amorphous As$_{27}$Se$_{73}$ was studied in r2SCAN+D3 (remark: a learned potential made the glass), where its energy of formation per atom equals 0.00932 eV/atom.
Within r2SCAN+D3, amorphous As18Si11Te58.2Se12.8 (remark: a learned potential made the glass) is found to have an energy of formation per atom of 0.0236 eV/atom.
amorphous 71SiO$_2$-29Al$_2$O$_3$ (mol%) was studied in DFT (r2SCAN) (remark: a learned potential made the glass), where its energy of formation per atom equals -2.976 eV/atom.
amorphous As$_{24}$Ge$_6$Se$_{70}$ was studied in r2SCAN+D3 (remark: a learned potential made the glass), where its energy of formation per atom equals -0.0364 eV/atom.
amorphous As$_{24}$Ge$_{12}$Se$_{64}$ was studied in r2SCAN+D3 (remark: a learned potential made the glass), where its energy of formation per atom equals -0.0856 eV/atom.
amorphous 58SiO$_2$-42SrO (mol%) was studied in DFT (r2SCAN) (remark: a learned potential made the glass), where its energy of formation per atom equals -3.112 eV/atom.
Within r2SCAN+D3, amorphous As$_{24}$Si$_{11.5}$Ga$_{11}$Se$_{53.5}$ (remark: a learned potential made the glass) is found to have an energy of formation per atom of -0.274 eV/atom.
amorphous 85.1SiO$_2$-14.9La$_2$O$_3$ (mol%) was studied in DFT (r2SCAN) (remark: a learned potential made the glass), where its energy of formation per atom equals -3.131 eV/atom.
Within r2SCAN+D3, amorphous Sb$_{24}$Ge$_{23.5}$Se$_{52.5}$ (remark: a learned potential made the glass) is found to have an energy of formation per atom of -0.141 eV/atom.
amorphous Si$_{0.69}$Ta$_{0.18}$Sc$_{0.13}$O$_{1.763}$N$_{0.174}$ was studied in DFT (r2SCAN) (remark: a learned potential made the glass), where its energy of formation per atom equals -2.791 eV/atom.
amorphous Sb$_{24}$Si$_{16}$Se$_{34.2}$Te$_{25.8}$ was studied in r2SCAN+D3 (remark: a learned potential made the glass), where its energy of formation per atom equals -0.167 eV/atom.
amorphous Ge40Sb17Se43 was studied in r2SCAN+D3 (remark: a learned potential made the glass), where its energy of formation per atom equals -0.0711 eV/atom.
amorphous Si$_{0.93}$Y$_{0.07}$O$_{1.264}$N$_{0.467}$ was studied in DFT (r2SCAN) (remark: a learned potential made the glass), where its energy of formation per atom equals -2.369 eV/atom.
Within DFT (r2SCAN), amorphous Si55Ta45 oxynitride with 39% N (remark: a learned potential made the glass) is found to have an energy of formation per atom of -2.087 eV/atom.
amorphous As$_{24}$Sb$_{10}$Se$_{66}$ was studied in r2SCAN+D3 (remark: a learned potential made the glass), where its energy of formation per atom equals -0.0501 eV/atom.
Within DFT (r2SCAN), amorphous Si43La35Ta22 oxynitride with 34% N (remark: a learned potential made the glass) is found to have an energy of formation per atom of -2.538 eV/atom.